Computed values

| Crystal | Symmetry | System | Method | Remark | Result |
|---|---|---|---|---|---|
| TaMoB | Cmcm | - | LAK | - | density of states within about 0.2 eV of the Fermi energy 0.301 states/eV per atom |
| MnMo5 | Cmmm | - | OFR2 | not the ground state | density of states within about 0.2 eV of the Fermi energy 0.869 states/eV per atom; spin polarisation of the electronic states near the Fermi level 38.73 %; maximum site-projected spin moment 2.644 μ_B |
| Zr2PtCo | P21/m | - | r2SCAN meta-GGA | doubtful | density of states within about 0.2 eV of the Fermi energy 0.755 states/eV per atom |
| orthorhombic ScB3N4 | Imm2 | - | rev-vdW-DF2 | - | density of states within about 0.2 eV of the Fermi energy 0.208 states/eV per atom |
| monoclinic PdHfZr2Si4 | Pm | uniaxially strained by +2.4% along [100] | revTPSS | - | density of states within about 0.2 eV of the Fermi energy 0.452 states/eV per atom |
| hexagonal Al6CoGe2 | P-6 | uniaxially strained by -1.5% along [11-20] | DFT-LDA | - | density of states within about 0.2 eV of the Fermi energy 0.321 states/eV per atom |
| ScMnAu2 | P4/mmm | on the lattice of ScMnPt2 | DFT (PBEsol) | - | density of states within about 0.2 eV of the Fermi energy 0.835 states/eV per atom; average Fermi velocity 3.849 10⁵ m/s; spin polarisation of the electronic states near the Fermi level -69.61 %; maximum site-projected spin moment 2.810 μ_B; m_L (most magnetic element) 0.030 μ_B |
| CuGaTe2 | Pm | -0.8% biaxial strain in the (001) plane | DFT-LDA | - | density of states within about 0.2 eV of the Fermi energy 0.059 states/eV per atom |
| AuAsSe | P21/m | at 1.5 GPa | optB88-vdW | doubtful | density of states within about 0.2 eV of the Fermi energy 0.432 states/eV per atom |
| Ru2NiAl | Fm-3m | +0.5% biaxial strain in the (001) plane | DFT (PBEsol) | - | density of states within about 0.2 eV of the Fermi energy 1.138 states/eV per atom; average Fermi velocity 2.757 10⁵ m/s; energy relative to the unstrained structure 0.400 meV atom⁻¹; ⟨σ_∥⟩ (tension positive) 1.110 GPa |
| MoReSe4 | - | sheet, +1% uniaxial strain along a shortest lattice vector, other dimensions held | WC | - | density of states within about 0.2 eV of the Fermi energy 0.450 states/eV per atom; energy relative to the unstrained structure 1.123 meV atom⁻¹; 2D uniaxial stress σ (positive in tension) 0.888 N/m |
| trigonal AlZnNi4Zr2 | P-3m1 | - | M06-SX | - | density of states within about 0.2 eV of the Fermi energy 0.428 states/eV per atom |